Calculated properties

When Ca3Pt3Ge (calcium platinum germanide) (C2/m) is calculated with r²SCAN, the plasma frequency is 3.27 eV, the v_F,rms is 4.78 ×10⁵ m/s, the resistivity–mean free path product (ρλ) is 23.8 ×10⁻¹⁶ Ω m², the smallest principal plasma frequency is 2.24 eV, the maximum plasma frequency is 3.97 eV and the ρ_0λ along the best axis is 18.0 ×10⁻¹⁶ Ω m².
When Sc3P2 (scandium phosphide) (Pnma) is calculated with r²SCAN, the CIELAB lightness is 61, the redness (a*) is 3, the color parameter b* is -9 and the chroma (C*_ab) is 9.